Simulation summary

We ran r2SCAN meta-GGA on an O self-interstitial complexed with an O self-interstitial (Oᵢ–Oᵢ) in β-Ga₂O₃ in C2/m (charge state +2, at the O site coordinated by 3 Ga at 1.84–1.94 Å) (remark: such values missed their lab check) and found that its initial-state O 1s binding-energy shift from the perfect crystal (one atom 0.7 Å from the defect's centre, the lower in value of 2 sorts there) is 5.80 eV, its initial-state O 1s binding-energy shift from the perfect crystal (one atom 0.7 Å from the defect's centre, the higher in value of 2 sorts there) is 6.03 eV, its initial-state O 1s binding-energy shift from the perfect crystal (one atom 1.8 Å from the defect's centre, the lower in value of 2 sorts there) is 3.39 eV, its initial-state O 1s binding-energy shift from the perfect crystal (one atom 1.8 Å from the defect's centre, the higher in value of 2 sorts there) is 4.20 eV, its initial-state O 1s binding-energy shift from the perfect crystal (one atom 2.5 Å from the defect's centre) is 0.49 eV and its initial-state O 1s binding-energy shift from the perfect crystal (one atom 2.6 Å from the defect's centre) is 0.81 eV.